Computed values

compound, functional, phonon free energy F_ph(50 K) [meV atom⁻¹], phonon free energy F_ph(100 K) [meV atom⁻¹], phonon free energy F_ph(200 K) [meV atom⁻¹], phonon free energy F_ph(298 K) [meV atom⁻¹], phonon free energy F_ph(600 K) [meV atom⁻¹], phonon free energy F_ph(1000 K) [meV atom⁻¹]
double perovskite Sr₂CoUO₆, r2SCAN+U, 52, 49, 37, 16, -88, -283